Computed values

* TaW3S2Se6 [#187], substitutional P impurity at the Se site (PSe) (site 1 of 3), substitution level 1/18: r2SCAN+D3(BJ) substitution energy 1.45 eV
* bismuth dioxide [#2], substitutional Ru impurity at the Bi site (RuBi) (6-fold site), substitution level 1/12: PET-OMat-S (machine-learned potential) substitution energy -0.13 eV